tetragonal Mg2AgGaSe4 (space group I-42m), +2.25% [100]/[001] shear strain | SevenNet-0+D3(BJ) (machine-learned potential) | E_strain 0.809 meV per atom | shearing stress 0.455 GPa
monoclinic CaPb2SnTe4 (space group P2/m), +2.4% strain along [001], no Poisson relaxation | WC | E_strain 4.254 meV per atom | σ (uniaxial, tension positive) 1.715 GPa